Q: What does DFT-r2SCAN give for B$_{5}$N$_{3}$PAs [Imm2] (at 4 GPa)?
A: The lowest optical phonon at the zone centre (negative if imaginary) is 181.4 cm⁻¹, the mean lattice thermal conductivity at 300 K is 88.86 W/(m K) and the mean lattice thermal conductivity at 300 K with a single isotope of each element is 93.68 W/(m K).